DFT results

CrVO4-type InPO4 (Cmcm) was studied in r2SCAN, where its crystallographic density Dx equals 4.78 g/cc, its energy above the convex hull of competing phases equals -60 meV/atom and its cohesive energy (E_coh) equals 5.11 eV per atom. Experimentally, it has a density of 4.9 g/cm³ (orthorhombic, 298 K).
La3CuSnSe7 (P63) was studied in r²SCAN+rVV10, where its effective hole mass mh* along the direction of smallest mass equals 1.01 m_e, its hole effective mass in the heaviest direction equals 4.14 m_e, its absolute VBM offset between spin channels equals 0.00 eV and its splitting between the top two valence bands at the VBM equals 0.15 eV.
A P-on-S substitution in AgMg2AlS4 (I-4) was studied in r²SCAN, against HSE06's band edges, where its acceptor level above the VBM equals 1.80 eV, its depth ΔE of the deepest defect level from the closer of Ec and Ev equals 1.66 eV, its acceptor PL peak energy equals 1.29 eV and its classical carrier capture barrier ΔEb equals 1.12 eV.
Ti4Os5Ge (P2_1/m) was studied in r2SCAN, where its shear modulus of elasticity equals 147 GPa and its Young modulus equals 374 GPa.
Within r²SCAN+rVV10, orthorhombic perovskite ScAlO3 is found to have a bulk modulus K of 233 GPa. Measurements on ScAlO3 (Pnma) find a bulk modulus of 218 GPa (orthorhombic perovskite, 298 K).
Ni3Pt5 (Im-3m) was studied in r2SCAN, where its atomic volume equals 13.8 A^3/atom.
FeNi2 (Immm) was studied in r2SCAN, where its atomic volume equals 10.9 A^3/atom.
Within r²SCAN+rVV10, CuBTe2 (Pna2_1) is found to have an atomic volume of 21.4 A^3/atom.
Within r2SCAN, AlGe3V8O16 (P-4m2) is found to have an atomic volume of 10.4 A^3/atom.
Within r²SCAN+rVV10, CsBaTa3Ru8In2Sn5 (Pmmm) is found to have a theoretical band-gap energy of 0.00 eV.
Within r2SCAN, Rb2Cu5Te5 (Cmcm) is found to have an atomic volume of 27.3 A^3/atom.
Within r2SCAN, V7N6 (R-3) is found to have a largest atom-resolved magnetic moment of 1.34 Bohr magnetons, a volume magnetization μ0M of 0.00 T, an absolute value of the spin polarization at EF of 0.00 % and a lowest energy among non-FM spin configurations, referenced to FM of -55 meV per magnetic atom.